trigonal lithium praseodymium antimonide Li3PrSb2(10-10) slab (P-3m1, #164), 7.9 Å thick layer | DFT (PBEsol) | D(E) averaged from about 0.2 eV below to about 0.2 eV above E_F: 1.271 states/eV per atom | spin polarization around the Fermi energy: 96.08 % | maximum local spin moment: 2.113 Bohr magnetons
TiRu2Pt2Al3 (P4mm) | SOGGA | D(E) averaged from about 0.2 eV below to about 0.2 eV above E_F: 0.324 states/eV per atom